Calculated properties

compound; space group; theory; density of states N(E) averaged over approximately E_F ± 0.2 eV [states/eV per atom]; Hill shear modulus [GPa]; E_Hill [GPa]; Poisson's ratio ν_H in the Hill approximation; polycrystalline longitudinal sound velocity [km/s]; v_t (polycrystal) [km/s]
NbVB6; Cm; DFT-PBEsol; 0.143; 236.2; 549.3; 0.163; 10.60; 6.725